DFT-PBE run on In2Ga2Sb3P in Fmm2 (remark: doubtful: it includes the strain energy of another functional's geometry) finished: energy of mixing from InGaSb2 and InGaP2 in the P-4m2 structure = 24.05 meV/atom